gaseous Sb(CF3), name: (trifluoromethyl)antimony
functional: PBE0-D3(BJ)//ωB97X-D3(BJ)
remark: not checked against measurements
vertical ionization potential: 9.08 eV
adiabatic ionization potential: 9.06 eV
vertical electron affinity (VEA): 1.70 eV
adiabatic electron affinity Eea: 1.78 eV
vertical photodetachment energy of the anion: 1.86 eV

gaseous TaS, name: tantalum monosulfide
functional: ωB97M-V//ωB97X-D3(BJ)
remark: not checked against measurements; a ground state's spin is unsure
vertical ionization potential: 7.65 eV
adiabatic ionization potential: 7.63 eV

gaseous MnOF2, name: difluorooxomanganese
functional: r2SCAN-D4//ωB97X-D3(BJ)
remark: not checked against measurements
vertical ionization potential: 11.12 eV
adiabatic ionization potential: 10.94 eV
adiabatic electron affinity Eea: 2.54 eV
vertical photodetachment energy of the anion: 3.34 eV

gaseous MoCl2(NCMe), name: (acetonitrile)dichloromolybdenum
functional: ωB97M-V//ωB97X-D3(BJ)
remark: not checked against measurements
vertical ionization potential: 8.49 eV
AIE (cation rearranges): 7.39 eV
vertical electron affinity (VEA): 1.33 eV

gaseous c-C4H2F4, name: 3,3,4,4-tetrafluorocyclobutene
functional: B2GP-PLYP-D3(BJ)//ωB97X-D3(BJ)
vertical ionization potential: 11.91 eV
adiabatic electron affinity Eea: 0.01 eV

gaseous SiBr(OMe)2, name: bromodimethoxosilicon
functional: r2SCAN-D4//ωB97X-D3(BJ)
remark: not checked against measurements
vertical ionization potential: 8.04 eV
adiabatic ionization potential: 6.76 eV
vertical electron affinity (VEA): 0.93 eV
adiabatic electron affinity Eea: 1.97 eV
vertical photodetachment energy of the anion: 2.86 eV

gaseous Si(CH2tBu)(OMe)3, name: trimethoxy(neopentyl)silane
functional: r2SCAN-D4//ωB97X-D3(BJ)
remark: not checked against measurements
vertical ionization potential: 8.95 eV
adiabatic ionization potential: 8.46 eV

gaseous MgH(OEt), name: ethoxohydridomagnesium
functional: PBE0-D3(BJ)//ωB97X-D3(BJ)
remark: not checked against measurements
vertical ionization potential: 9.26 eV
adiabatic ionization potential: 8.77 eV
adiabatic electron affinity Eea: 0.35 eV
vertical photodetachment energy of the anion: 0.90 eV

gaseous PH2F, name: fluorophosphine
functional: B2GP-PLYP-D3(BJ)//ωB97X-D3(BJ)
vertical ionization potential: 10.56 eV

gaseous SiMe(NMe2)2, name: bis(dimethylamido)(methyl)silicon
functional: CCSD(T)//ωB97X-D3(BJ)
remark: not checked against measurements
vertical ionization potential: 6.33 eV
adiabatic ionization potential: 5.09 eV
vertical electron affinity (VEA): 0.23 eV
adiabatic electron affinity Eea: 0.99 eV
vertical photodetachment energy of the anion: 1.59 eV

gaseous BHBr, name: bromohydridoboron
functional: CCSD(T)//ωB97X-D3(BJ)
remark: not checked against measurements
vertical ionization potential: 8.49 eV
adiabatic electron affinity Eea: 0.95 eV
vertical photodetachment energy of the anion: 1.61 eV

gaseous W(NH3), name: amminetungsten
functional: PBE0-D3(BJ)//ωB97X-D3(BJ)
remark: not checked against measurements
vertical ionization potential: 5.74 eV
adiabatic ionization potential: 5.75 eV
electron affinity (adiabatic, anion in loosely held pieces): 0.26 eV
E(neutral) − E(anion) at the optimised anion geometry (weakly bound fragments): 0.96 eV

gaseous InMeI, name: iodo(methyl)indium
functional: B2GP-PLYP-D3(BJ)//ωB97X-D3(BJ)
remark: not checked against measurements
vertical ionization potential: 7.50 eV
adiabatic ionization potential: 6.62 eV
adiabatic electron affinity Eea: 2.22 eV

gaseous SiBr2I2, name: dibromodiiodosilane
functional: B2GP-PLYP-D3(BJ)//ωB97X-D3(BJ)
vertical ionization potential: 9.49 eV

gaseous Ir(CO)(CNMe), name: carbonyl(methyl isocyanide)iridium
functional: B2GP-PLYP-D3(BJ)//ωB97X-D3(BJ)
remark: not checked against measurements
vertical ionization potential: 7.57 eV
adiabatic electron affinity Eea: 1.79 eV
vertical photodetachment energy of the anion: 2.77 eV

gaseous Co(CO)(NO)(PF3), name: carbonyl(nitrosyl)(trifluorophosphine)cobalt
functional: PBE0-D3(BJ)//ωB97X-D3(BJ)
remark: not checked against measurements
vertical ionization potential: 8.11 eV
adiabatic ionization potential: 7.53 eV
vertical electron affinity (VEA): 1.35 eV
adiabatic electron affinity Eea: 1.93 eV
vertical photodetachment energy of the anion: 2.40 eV

gaseous CF3OCF=CF2, name: perfluoro(methyl vinyl ether)
functional: ωB97M-V//ωB97X-D3(BJ)
vertical ionization potential: 10.43 eV
adiabatic ionization potential: 9.41 eV
adiabatic electron affinity Eea: 0.30 eV

gaseous NiPr2, name: diisopropylaminyl radical
functional: CCSD(T)//ωB97X-D3(BJ)
remark: not checked against measurements; spin-contaminated
vertical ionization potential: 8.81 eV

gaseous Al(OEt)2, name: diethoxoaluminium
functional: ωB97M-V//ωB97X-D3(BJ)
remark: not checked against measurements
vertical ionization potential: 7.82 eV
AIE (cation rearranges): 6.50 eV
vertical electron affinity (VEA): 1.15 eV
adiabatic electron affinity Eea: 1.64 eV
vertical photodetachment energy of the anion: 2.01 eV

gaseous SnH2(OH), name: dihydrido(hydroxo)tin
functional: B2GP-PLYP-D3(BJ)//ωB97X-D3(BJ)
remark: not checked against measurements
vertical ionization potential: 8.36 eV
adiabatic ionization potential: 7.44 eV
vertical electron affinity (VEA): 1.36 eV
adiabatic electron affinity Eea: 2.04 eV
vertical photodetachment energy of the anion: 2.66 eV

gaseous In(SH), name: (sulfanyl)indium
functional: CCSD(T)//ωB97X-D3(BJ)
remark: not checked against measurements
vertical ionization potential: 8.57 eV
adiabatic ionization potential: 8.57 eV
vertical electron affinity (VEA): 0.37 eV
adiabatic electron affinity Eea: 0.45 eV
vertical photodetachment energy of the anion: 0.48 eV

gaseous ZnCl2(C2H4), name: dichloro(ethylene)zinc
functional: ωB97M-V//ωB97X-D3(BJ)
remark: not checked against measurements
vertical ionization potential: 10.81 eV
vertical electron affinity (VEA): 0.13 eV
adiabatic electron affinity Eea: 1.25 eV
vertical photodetachment energy of the anion: 2.41 eV

gaseous GeH2(SiH3), name: dihydrido(silyl)germanium
functional: r2SCAN-D4//ωB97X-D3(BJ)
remark: not checked against measurements
vertical ionization potential: 8.34 eV
adiabatic ionization potential: 7.66 eV
vertical electron affinity (VEA): 1.16 eV
adiabatic electron affinity Eea: 1.95 eV
vertical photodetachment energy of the anion: 2.58 eV

gaseous GeH2(vinyl), name: dihydrido(vinyl)germanium
functional: B2GP-PLYP-D3(BJ)//ωB97X-D3(BJ)
remark: not checked against measurements
vertical ionization potential: 7.78 eV
adiabatic ionization potential: 7.05 eV
vertical electron affinity (VEA): 0.92 eV
adiabatic electron affinity Eea: 1.51 eV
vertical photodetachment energy of the anion: 2.05 eV